First-principles data

| Crystal | Space group | System | Method | Remark | Result |
|---|---|---|---|---|---|
| Cu₂MnSiSe₄ | I4̄2m | ε_biax = +0.8% in the (001) plane | M06-SX | - | calculated band gap 2.06 eV |
| Zr₂B | R3̄m | - | PBEsol | - | frequency of the lowest Γ-point optical mode (negative values denote imaginary frequencies) 43.94 cm⁻¹ |
| CPb₃ | P3m1 | - | PET-MAD-S 1.6 (machine-learned potential) | - | formation enthalpy 0.77 eV/atom |
| Ge₃Te₄ | R3̄m | - | N12 | doubtful: it includes the strain energy of another functional's geometry | formation enthalpy -0.04 eV/atom |
| Rb₄BeAs₂ | R3̄m | in the Cs₄BeAs₂ lattice | r2SCAN | - | average distance from each atom to its closest neighbor 2.986 Å; avg. 1NN shell distance (Rb site) 4.150 Å |
| Sr₂MgBi₂ | Cmc2₁ | - | TASK | - | calculated band gap 1.93 eV |
| Al4PN3 | Pm-3m | - | r2SCAN | - | density 3.621 g/cc; average distance from each atom to its closest neighbor 2.181 Å; a 4.362 Å; average distance d_avg from N to the 6 nearest atoms 2.181 Å; average distance d_avg from P to the 6 nearest atoms 2.181 Å |
| TiNbSiGe | Pmm2 | - | PBEsol | - | bulk modulus B 140 GPa |